First-principles data

## chlorine-terminated Ge(001)-2×1 surface, reaction SiH3(g) + Cl* → SiH3Cl(g) (abstraction by a radical) at a surface Ge atom, 2.56 nm² cell
HSE06-D3(BJ)//r2SCAN+rVV10 with a ωB97M-V cluster correction results
remark: not checked against measurements
reaction energy from separated reactants to separated products: -1.18 eV
reaction energy excluding product desorption (separated reactants to adsorbed products): -1.52 eV
energy needed to release the adsorbed product into the gas phase: 0.34 eV

## Al(N(CH3)2)3* + CuCl* → Al(N(CH3)2)3Cl* + Cu* on the Al-terminated θ-CuAl2(001) surface
RPBE//rev-vdW-DF2 results
remark: this method puts whole depositions too far uphill; the surface itself rearranges
reaction energy at infinite separation of the adsorbed species: 0.13 eV

## the reaction (Cp)* → cyclo[CCHCHCHCH]* + H* on Mo(110)
optB88-vdW//rev-vdW-DF2 results
remark: not checked against measurements
reaction energy at infinite separation of the adsorbed species: -0.29 eV

## amorphous HfO2 with 6.7 OH per nm², reaction O-H* + Hf(MeCp)2Me(OMe) → O-Hf(MeCp)2(OMe)* + CH4 (Hf(MeCp)2Me(OMe) = methoxo(methyl)bis(methylcyclopentadienyl)hafnium) at a full inhibitor layer of butylphosphonic acid (bound by BuPO3H2 + OH* → PC4H10O3* + H2O; 3.3 per nm²), 1.19 nm² cell
rev-vdW-DF2//r2SCAN+rVV10 results
remark: not checked against measurements; a spectator ligand has slipped on or left its metal; one patch of a glass that a learned potential made
reaction energy to the adsorbed products, relative to the separated reactants: 0.55 eV